r2SCAN meta-GGA run on CaAl11 [I41/amd] finished: shear modulus = 22.7 GPa, Young's modulus = 61.9 GPa, Poisson ratio = 0.36, density = 2.57 g/cm³, hydrostatic bulk modulus = 74.9 GPa, universal anisotropy index = 0.10
r2SCAN meta-GGA run on orthorhombic Ca3Ni3In [Cmcm] finished: width of hyperbolic range = 0.00 eV, mean interband ε2 from 800 to 2500 nm = 32
r2SCAN meta-GGA run on YbRu2P2 [I4/mmm] finished: absorption of a small sphere in water (400 to 700 nm) = 16 μm²/μm³, absorption of a small sphere in water (700 to 1350 nm) = 7.5 μm²/μm³
r2SCAN meta-GGA run on monoclinic Zr2Fe2Ni5 [C2/m] finished: states at the Fermi level = 0.56 per eV per atom
r2SCAN meta-GGA run on monoclinic Hf3NiPd3As4 [Pm] finished: bulk modulus = 139 GPa
r2SCAN meta-GGA run on tetragonal LaCoNiP2 [I-4m2] finished: mean Bader basin volume (La) = 20.8 Å³, mean Bader basin volume (Co) = 11.4 Å³, mean Bader basin volume (Ni) = 11.6 Å³, mean Bader basin volume (P) = 18.4 Å³
r2SCAN meta-GGA run on cubic BaSrYSbO6 [F-43m] finished: mean Bader basin volume (Ba) = 22.5 Å³, mean Bader basin volume (Sr) = 18.0 Å³, mean Bader basin volume (Y) = 11.6 Å³, mean Bader basin volume (Sb) = 8.6 Å³, mean Bader basin volume (O) = 14.3 Å³
r2SCAN meta-GGA run on hexagonal LaSc2Ni9 [P63/mmc] finished: mean Bader charge (La) = 1.35 e, mean Bader charge (Sc) = 1.54 e, mean Bader charge (Ni) = -0.49 e
r2SCAN+rVV10 run on monoclinic PdPtS4 [C2/m] finished: shear modulus = 23.3 GPa, Young's modulus = 59.6 GPa, Poisson ratio = 0.28, density = 6.04 g/cm³, hydrostatic bulk modulus = 32.5 GPa, universal anisotropy index = 6.5
r2SCAN+SOC run on tetragonal Zr3Mn2Pd [P4/mmm] finished: spin magnetisation = 0.47 T
r2SCAN+U+rVV10 run on monoclinic KCoIrCl6 [C2] finished: mean spins with what they induce (Co) = 3 μB
r2SCAN meta-GGA run on rhombohedral BaRhInSn [R3m] finished: calculated band gap with spin-orbit coupling = 0.00 eV